## isolated slab with 6 metal-atom layers built from bulk ferroelectric Pca21 ZrO2 in the (111) orientation, polar axis c, 1 × (OH⁻ on +P face, H⁺ on −P face) per 46 Å² cell, 2 Gd on Zr sites and 1 O vacancy per cell, dopants in the outermost cation plane on the negative side
one-shot HSE06 on r2SCAN+rVV10 orbitals and geometries results
remark: the same calculation in r2SCAN+rVV10 missed its lab check; includes a lasting rearrangement of the host; the doped film is only metastable with the dopants in the middle
segregation energy from the film's middle (negative if favorable): -0.651 eV per Gd